First-principles data

Calculations on Al-terminated θ-CuAl2(110) with 8.0 H atoms per nm², deposited at random and annealed (mean of 2 samples, cut with its top layer 1.35 Å above the next (Al) layer, termination variant 1, 163 Å² surface cell) with r²SCAN yield an average interfacial Al-H bond length (added atoms to substrate) of 1.75 Å.